Calculated properties

[BEEF-vdW] ScAs3S6 in P2_1/m, P replacing S (site 2 of 6), 1 in 24: net spin moment of the cell = 0.998 μB, largest spin moment on one atom = 0.284 μB
[HSE06] ZrAuIn in F-43m, (1 1 0) slab, 11.3 Å film: work function = 4.14 eV
[HSE06] HgBi2 in P-3m1, (0001) slab, 10.7 Å film (remark: doubtful: it includes the strain energy of another functional's geometry): surface energy = 0.86 J/m²
[r2SCAN] Zr7C3N4 in C2/m, neutral interstitial N, 42-atom cell: largest shift of a host atom = 0.169 Å
[r2SCAN+SOC] CaLa2Te3 in P-3m1: density of states within about 0.4 eV of the Fermi level = 0.470 states/eV per atom
[r2SCAN] KAl2NbO6 in C2/c (remark: doubtful: it includes the strain energy of another functional's geometry): formation energy = -2.92 eV per atom
[r2SCAN] full-Heusler MnCo2Si, Ge replacing Si, 1 in 8: substitution energy = 0.86 eV
[HISS] trigonal BaSi2, neutral antisite Ba on the Si sublattice, 54-atom cell: density of states within about 0.4 eV of the Fermi level = 0.237 states/eV per atom
[HSE06] LaPt2Zn2 in I4/mmm: density of states within about 0.4 eV of the Fermi level = 0.367 states/eV per atom
[r2SCAN+D3(BJ)-ATM] MgZr3Rh4 in R-3m: formation energy = -0.83 eV per atom
[r2SCAN] Ba2MgRuO6 in Fm-3m, Mo replacing Ru, 1 in 4 (remark: not the ground state): density of states within about 0.4 eV of the Fermi level = 0.265 states/eV per atom, spin polarisation near the Fermi level = 96.16 %, net spin moment of the cell = 6 μB, largest spin moment on one atom = 1.187 μB
[AM05] MgZn3SSe3 in Cm, Au replacing Mg, 1 in 4 (remark: doubtful): net spin moment of the cell = 0.331 μB, largest spin moment on one atom = 0.095 μB